{"compound": "GeSi12C", "space_group": "R3m", "method": "WC", "mean density of states in a window of roughly ±0.4 eV centred on EF [states/eV per atom]": 0.062}
{"compound": "AlGa₅N₅As", "space_group": "P3m1, #156", "method": "DFT-LDA", "mean density of states in a window of roughly ±0.4 eV centred on EF [states/eV per atom]": 0.102}
{"compound": "Cr₃W₆Re₂", "space_group": "C2/m, #12", "method": "HSE06 hybrid DFT", "mean density of states in a window of roughly ±0.4 eV centred on EF [states/eV per atom]": 0.557}
{"compound": "Ti5CrMn6", "space_group": "Immm", "system": "at 10 GPa", "method": "r2SCAN+rVV10", "mean density of states in a window of roughly ±0.4 eV centred on EF [states/eV per atom]": 0.877}
{"compound": "Pb₄GeSi₇", "space_group": "P3m1, #156", "system": "at 4 GPa", "method": "HSE06 hybrid DFT", "remark": "doubtful: the cell's symmetry or starting geometry may have kept it from a lower structure", "mean density of states in a window of roughly ±0.4 eV centred on EF [states/eV per atom]": 0.327}
{"compound": "SnSe₂", "space_group": "Pa-3, #205", "method": "DFT-LDA", "remark": "doubtful", "mean density of states in a window of roughly ±0.4 eV centred on EF [states/eV per atom]": 0.533}
{"compound": "VSb₃Se₈", "space_group": "R-3m, #166", "method": "DFT-LDA", "mean density of states in a window of roughly ±0.4 eV centred on EF [states/eV per atom]": 0.421, "spin polarization near the Fermi level [%]": 14.13, "largest single-site spin moment (m_max) [μ_B]": 0.968}
{"compound": "CrBiTe2", "space_group": "R-3m", "method": "HSE06 hybrid DFT", "mean density of states in a window of roughly ±0.4 eV centred on EF [states/eV per atom]": 0.229, "largest single-site spin moment (m_max) [μ_B]": 3.210}
{"compound": "Zr₃InN₂", "space_group": "P6₃/mmc, #194", "system": "at 8 GPa", "method": "TM", "mean density of states in a window of roughly ±0.4 eV centred on EF [states/eV per atom]": 0.471}
{"compound": "Ir₂Pt₂Ni₃Al₇", "space_group": "P4/mmm, #123", "method": "DFT (PBEsol)", "mean density of states in a window of roughly ±0.4 eV centred on EF [states/eV per atom]": 0.333, "Hill shear modulus [GPa]": 79.66, "Young's modulus E in the Hill approximation [GPa]": 211.2, "C11 [GPa]": 297.7, "C12 [GPa]": 136.7, "C13 [GPa]": 178.4}
{"compound": "Ta3HfO8", "space_group": "I4/mmm", "method": "HSE06 hybrid DFT", "remark": "doubtful: the cell's symmetry or starting geometry may have kept it from a lower structure", "mean density of states in a window of roughly ±0.4 eV centred on EF [states/eV per atom]": 0.586}
{"compound": "Mn4FeCoAl6", "space_group": "Amm2", "method": "HSE06 hybrid DFT", "mean density of states in a window of roughly ±0.4 eV centred on EF [states/eV per atom]": 0.278, "spin polarization near the Fermi level [%]": -36.62, "largest single-site spin moment (m_max) [μ_B]": 3.918}
{"compound": "W₂O₅", "space_group": "C2/c, #15", "system": "-2% biaxial strain parallel to (001)", "method": "DFT (PBEsol)", "mean density of states in a window of roughly ±0.4 eV centred on EF [states/eV per atom]": 0.293, "elastic strain energy [meV/atom]": 10.31, "average in-plane stress (σxx + σyy)/2 (tensile > 0) [GPa]": -6.661}
{"compound": "CuAuLi₈", "space_group": "I4₁/a, #88", "method": "r2SCAN+SOC", "mean density of states in a window of roughly ±0.4 eV centred on EF [states/eV per atom]": 0.338}
{"compound": "C₁₈H₁₂CuS₁₂", "space_group": "P-1, #2", "system": "-0.75% biaxial strain parallel to (010)", "method": "PBEsol+D3(BJ)", "mean density of states in a window of roughly ±0.4 eV centred on EF [states/eV per atom]": 0.140}
{"compound": "CoAg₆Cu₅", "space_group": "Immm, #71", "system": "fixed CoPt₆Cu₅ cell", "method": "r2SCAN meta-GGA", "mean density of states in a window of roughly ±0.4 eV centred on EF [states/eV per atom]": 0.286, "spin polarization near the Fermi level [%]": -10.90, "largest single-site spin moment (m_max) [μ_B]": 1.958}
{"compound": "W₃Ti₂Si₂C₇", "space_group": "R3m, #160", "system": "+2% [0001] uniaxial strain, lateral dimensions fixed", "method": "r2SCAN meta-GGA", "mean density of states in a window of roughly ±0.4 eV centred on EF [states/eV per atom]": 0.387, "elastic strain energy [meV/atom]": 5.639, "uniaxial stress (+ tensile, − compressive) [GPa]": 7.218}
{"compound": "NiAl₄", "space_group": "P3₁21, #152", "method": "r2SCAN meta-GGA", "mean density of states in a window of roughly ±0.4 eV centred on EF [states/eV per atom]": 0.332}
{"compound": "La4Zn4InSn3", "space_group": "Pm", "method": "HSE06 hybrid DFT", "mean density of states in a window of roughly ±0.4 eV centred on EF [states/eV per atom]": 0.460}
{"compound": "Zr₈Cu₂AsP", "space_group": "P4/m, #83", "system": "at 10 GPa", "method": "OFR2", "mean density of states in a window of roughly ±0.4 eV centred on EF [states/eV per atom]": 0.823}
{"compound": "Nb15V", "space_group": "Cmmm", "system": "+2.25% shear strain between [001] and [100]", "method": "r2SCAN meta-GGA", "mean density of states in a window of roughly ±0.4 eV centred on EF [states/eV per atom]": 1.384, "shear stress component [GPa]": 0.355}
{"compound": "La₃Ag₂NiGa₂Sn", "space_group": "Ima2, #46", "method": "r2SCAN+rVV10", "mean density of states in a window of roughly ±0.4 eV centred on EF [states/eV per atom]": 0.611, "relative energy E_rel (reference: Amm2 ordering) [meV/atom]": 2.997}
{"compound": "Mn₁₄CrCo", "space_group": "P4/mmm, #123", "system": "at 12 GPa", "method": "DFT (PBEsol)", "mean density of states in a window of roughly ±0.4 eV centred on EF [states/eV per atom]": 1.367}
{"compound": "Zn3CdHfO6", "space_group": "R3m", "method": "vdW-DF-C09", "mean density of states in a window of roughly ±0.4 eV centred on EF [states/eV per atom]": 0.261}